Calculated properties

tetragonal Mg$_{2}$HfGa$_{5}$ (I4/mmm); PBEsol; formation energy from the elements: -0.24 eV/atom
(101)-oriented tetragonal V$_{3}$Mo$_{2}$Ru surface (P4/mmm), 11.4 Å thick; HSE06; average DOS within approximately ±0.2 eV of the Fermi level: 0.529 states/eV per atom
BaPt$_{4}$Si$_{4}$, (100) film, about 13 Å thick, orientation given in the ordered crystal's axes, with iridium in place of the outermost platinum; mBEEF (remark: doubtful); electron work function: 4.25 eV
tetragonal TiIr$_{2}$Ga (P4/mmm), tin dopant on a gallium site (SnGa), 1 out of 8; HSE03; average DOS within approximately ±0.4 eV of the Fermi level: 0.358 states/eV per atom
La3P2S (P-3m1), (11-20) surface, 6.3 Å film; r2SCAN; surface formation energy: 1.30 J m⁻²
rhombohedral LaH$_{2}$Cl (R-3m), sheet, 1 monolayer; TASK; m$_{e}$*: 1.70 m0
Mg4PtPdGe2, (11-20) film, about 9 Å thick, with Hg for the outermost Mg; r2SCAN; electron work function: 4.49 eV
(11-20)-oriented rhombohedral Sc$_{2}$InS surface (R-3m), 7.1 Å thick; LDA; average DOS within approximately ±0.2 eV of the Fermi level: 0.776 states/eV per atom